Computed values

BaGeAs2 (I-42d), (110) surface, 13.2 Å thick | LDA (remark: doubtful: it includes the strain energy of another functional's geometry) | surface energy: 0.54 J m⁻²
AgCu2Al (Pmmn), (100) surface, 6.4 Å thick | HSE06 (remark: doubtful: it includes the strain energy of another functional's geometry) | surface energy: 1.16 J m⁻²
Be6NiZn (R-3m), (11-20) surface, 9.2 Å thick | SG4 (remark: doubtful: it includes the strain energy of another functional's geometry) | surface energy: 1.96 J m⁻²
Cr3Pd2 (I4/mmm), (110) surface, 5.9 Å film | LDA (remark: doubtful: it includes the strain energy of another functional's geometry) | surface energy: 3.28 J m⁻²